Computed values

Crystal & Symmetry & Theory & Average of the 10 shortest interatomic distances from the Zr site [Å] \\
\hline
Zr4GeSi7 & C2 & GGA-PBEsol & 2.825 \\